Computed values

r2SCAN ΔSCF on r2SCAN+rVV10 geometries run on amorphous HfO2 surface at a coverage of 6.7 OH per nm², O atom (in Cl4MoO; bonded to Mo) of reacted MoOCl4 (split into Cl3MoO (on O) and Cl (on Hf)), 0.84 nm⁻² coverage (remark: its lab check passed, but had no case like this; one small patch, and a learned potential made the glass; other products may be lower; less sure, as electrons probably drifted into a level that the hole pulls down) finished: core-level O 1s binding energy (from the vacuum level of the adsorbate-free surface, calibrated to one measured line) = 536.14 eV, core-level O 1s binding-energy shift (relative to the substrate's own line) = 1.79 eV, final-state (screening) part of the O 1s shift (relative to the substrate's own line) = -0.34 eV
HSE06 ΔSCF on r2SCAN+rVV10 geometries run on amorphous SiO2 with 4.1 Si-CH3 per nm², O atom (in C11H20O2; bonded to H and C; donating an H bond to O) of reacted 2,2,6,6-tetramethyl-3,5-heptanedione (enol) (turned into C12H23O2 (with CH3 from the slab, on Si)), coverage 0.34 per nm² (remark: its lab check passed, but had no case like this; one small patch, and a learned potential made the glass; other products may be lower) finished: core-level O 1s binding energy (from the vacuum level of the adsorbate-free surface, calibrated to one measured line) = 537.27 eV, core-level O 1s binding-energy shift (relative to the substrate's own line) = 0.00 eV
HSE06 ΔSCF on r2SCAN+rVV10 geometries run on bare α-Al2O3(1-102), surface O atom (bonded to 3 Al; level with the surface's top heavy atom; one of 10 alike) finished: core-level O 1s binding energy (from the vacuum level, calibrated to one measured line) = 535.18 eV, core-level O 1s binding-energy shift (relative to the substrate's own line) = -0.72 eV